First-principles data

DFT (PBEsol) gives a sheet of InGaS2 (on the lattice of InGaSe2) (remark: doubtful) a CBM depth below vacuum of 4.88 eV. DFT (PBE) predicts that a sheet of WSe2 (on the lattice of WS2) has a CBM depth below vacuum of 3.49 eV.